FeCo$_2$ (R3m), Co$_{\mathrm{Fe}}^{×}$ center (6-fold site), cell size N$_{atoms}$ = 24; HSE06; density of states N(E) averaged over approximately E$_F$ ± 0.4 eV 0.332 states/eV per atom; electron spin polarization in an energy window around E$_F$ -41.81 %; M$_{tot}$ per cell 53.53 μ_B; largest single-site spin moment (m$_{max}$) 3.276 μ_B
La$_2$Rh$_3$PtP$_4$ (C222), Pt$_{\mathrm{Rh}}^{×}$ center (4-fold site), cell size N$_{atoms}$ = 30; HSE06; density of states N(E) averaged over approximately E$_F$ ± 0.4 eV 0.319 states/eV per atom
LaRhAsO (P4/nmm), neutral As vacancy, 32-atom cell; optB88-vdW; density of states N(E) averaged over approximately E$_F$ ± 0.4 eV 0.363 states/eV per atom
Pt$_6$AgSn (P4/mmm), N$_{\mathrm{i}}^{×}$ center, cell size N$_{atoms}$ = 32; r2SCAN; density of states N(E) averaged over approximately E$_F$ ± 0.4 eV 0.673 states/eV per atom
Hf3Nb2Mo3C4 (P3m1), Ta substituting for Nb (next to 3 Hf, 3 Mo and 6 Nb), 25% Ta; PBEsol; density of states N(E) averaged over approximately E$_F$ ± 0.4 eV 0.694 states/eV per atom
La$_4$RhIn (C2/c), Cd$_{\mathrm{In}}$ center, substitution level 1/4; HSE06; density of states N(E) averaged over approximately E$_F$ ± 0.4 eV 0.801 states/eV per atom
Y$_3$RhPd$_2$In$_2$Sn (Cm); PBEsol; density of states N(E) averaged over approximately E$_F$ ± 0.4 eV 0.641 states/eV per atom
NbMoSe$_2$Te$_2$ (P$\bar{6}$m2), Sb$_{\mathrm{Nb}}$ center, substitution level 1/4; r2SCAN+rVV10; density of states N(E) averaged over approximately E$_F$ ± 0.4 eV 0.423 states/eV per atom
Ru$_2$RhCoAl$_4$ (R3m), Cu$_{\mathrm{Ru}}$ center (8-fold site), substitution level 1/8; PBEsol; density of states N(E) averaged over approximately E$_F$ ± 0.4 eV 0.413 states/eV per atom; electron spin polarization in an energy window around E$_F$ -2.37 %; largest single-site spin moment (m$_{max}$) 0.234 μ_B
Ag9Zn2Ga (P4/mmm), In substituting for Zn, 1 in 4; r2SCAN; density of states N(E) averaged over approximately E$_F$ ± 0.4 eV 0.287 states/eV per atom
Ag$_2$Zn$_8$Ga (C2/m); N12; density of states N(E) averaged over approximately E$_F$ ± 0.4 eV 0.280 states/eV per atom
TiWCo$_4$Ru$_2$Al$_4$ (Pmm2); BEEF-vdW; density of states N(E) averaged over approximately E$_F$ ± 0.4 eV 0.541 states/eV per atom; electron spin polarization in an energy window around E$_F$ 22.44 %; largest single-site spin moment (m$_{max}$) 1.053 μ_B
CoAl$_4$ (I4/mmm), Si$_{\mathrm{Al}}$ center (12-fold site), substitution level 1/36; HSE06; density of states N(E) averaged over approximately E$_F$ ± 0.4 eV 0.335 states/eV per atom
BaLaTe$_2$ (P4/mmm); MS-PBEl; density of states N(E) averaged over approximately E$_F$ ± 0.4 eV 0.508 states/eV per atom
ZrRu$_3$C (Pm$\bar{3}$m), Ti$_{\mathrm{Zr}}$ center, substitution level 1/8; r2SCAN; density of states N(E) averaged over approximately E$_F$ ± 0.4 eV 0.312 states/eV per atom
Ni$_4$Co$_2$AuIn$_3$ (Pm); PBEsol; density of states N(E) averaged over approximately E$_F$ ± 0.4 eV 1.062 states/eV per atom; electron spin polarization in an energy window around E$_F$ -50.17 %; largest single-site spin moment (m$_{max}$) 1.849 μ_B; mixing energy relative to Ni$_4$Au$_3$In$_3$ and Ni$_4$Co$_3$In$_3$ in the P2/m structure -6.722 meV per atom
Y$_5$Rh$_2$Ag (Fmmm); HSE06; density of states N(E) averaged over approximately E$_F$ ± 0.4 eV 0.710 states/eV per atom
Ba$_6$Au$_2$Al (Fmmm), Au$_{\mathrm{i}}^{×}$ center, cell size N$_{atoms}$ = 27; r2SCAN; density of states N(E) averaged over approximately E$_F$ ± 0.4 eV 0.814 states/eV per atom
Ba$_2$CuZnO$_4$ (P4/mmm); EV93; density of states N(E) averaged over approximately E$_F$ ± 0.4 eV 0.099 states/eV per atom
Ba$_3$LaSn$_2$O$_9$ (P$\bar{3}$m1), Al$_{\mathrm{Sn}}$ center, substitution level 1/4; WC; density of states N(E) averaged over approximately E$_F$ ± 0.4 eV 0.686 states/eV per atom
Hf$_2$PbC (P6$_3$/mmc), P$_{\mathrm{C}}$ center, substitution level 1/8; PBEsol; density of states N(E) averaged over approximately E$_F$ ± 0.4 eV 0.386 states/eV per atom
Ba$_2$SrPd$_4$Sn$_3$ (P$\bar{4}$m2); SG4; density of states N(E) averaged over approximately E$_F$ ± 0.4 eV 0.625 states/eV per atom
Zr$_8$C$_4$O$_3$ (C2/m), N$_{\mathrm{C}}$ center (site 3 of 3), substitution level 1/8; SG4; density of states N(E) averaged over approximately E$_F$ ± 0.4 eV 0.367 states/eV per atom
NiAs-type SnCu, As$_{\mathrm{Cu}}$ center, 12.5% As substitution; PBEsol; density of states N(E) averaged over approximately E$_F$ ± 0.4 eV 0.374 states/eV per atom